Task: estimate the r2SCAN+rVV10 result for the reaction Al-O-H* + HfCl4 → Al-O-HfCl3* + HCl (next cycle's ligand exchange; following O-H* + AlMe3 → O-AlMe2* + CH4 and then O-AlMe2* + H2O → O-AlMe(OH)* + CH4 and then O-AlMe(OH)* + H2O → O-Al(OH)2* + CH4; the grafted Al is bonded to one O and one OH of the surface) on α-cristobalite SiO2(101) with 4.9 single Si-OH groups per nm² (slab model with a 1.63 nm² lateral cell).
Answer: length of the new Hf-O bond in the product 1.89 Å

Q: What does r2SCAN+rVV10 give for the reaction O-H* + HfCpCl3 → O-Hf(C5H5)Cl2* + HCl (HfCpCl3 = trichloro(cyclopentadienyl)hafnium) on amorphous WO3, OH coverage 4.1 nm⁻² (native WOx model) (1.46 nm² of surface per supercell) (remark: one patch of a glass that a learned potential made)?
A: The length of the new Hf-O bond in the product is 2.01 Å.

Task: estimate the r2SCAN+rVV10 result for the reaction O-H* + Hf(NMe2)4 → O-Hf(NMe2)3* + HNMe2 (first ligand exchange) on hydroxylated anatase TiO2(001), with 4.7 terminal OH per nm² (1.28 nm² cell).
Answer: length of the new Hf-O bond in the product 2.05 Å

Q: What does r2SCAN+rVV10 give for the reaction OH* + tBuCOOH → O2CtBu* + H2O (tBuCOOH = pivalic acid) on amorphous HfO2 with 6.7 OH/nm² (1.19 nm² of surface per supercell) (remark: one patch of a glass that a learned potential made; other bonds change too)?
A: The length of the new Hf-O bond in the product is 2.24 Å.

Task: estimate the r2SCAN+rVV10 result for the reaction O-H* + HfCpCl3 → O-Hf(C5H5)Cl2* + HCl (HfCpCl3 = trichloro(cyclopentadienyl)hafnium) on amorphous Ta2O5 with 4.7 OH per nm² (1.27 nm² cell) (remark: one patch of a glass that a learned potential made; other bonds change too; the slab has a lower form).
Answer: length of the new Hf-O bond in the product 1.89 Å